First-principles data

crystal & symmetry & method & minimum vertical separation between the two lowest conduction bands near the CBM (HSE06, up to 5 eV) [eV] \\
\hline
Be$_2$Pb$_2$AsP$_3$ & C2 & HSE06 & 0.15 \\